Simulation summary

cleavage of chlorine from surface-bound MoOCl4, with MoOCl3 and Cl both staying adsorbed, on tetragonal MoSi2(112) terminated by silicon
functional: rev-vdW-DF2
remark: the surface itself rearranges; the barrier may be too low, as DFT didn't follow the whole path; it probably has a faster way to split
Mo-Cl bond length in the transition state (breaking bond): 3.25 Å
absolute value of the transition-state imaginary frequency, frozen slab: 73 cm-1
q_Bader(ads) at the TS: -1.60 e
E_ZPE(TS) − E_ZPE(IS): -0.01 eV

the reaction MoOCl* → MoO* + Cl* on Mo(321)
functional: rev-vdW-DF2
Mo-Cl bond length in the transition state (breaking bond): 2.94 Å
absolute value of the transition-state imaginary frequency, frozen slab: 98 cm-1
q_Bader(ads) at the TS: -1.31 e
E_ZPE(TS) − E_ZPE(IS): -0.01 eV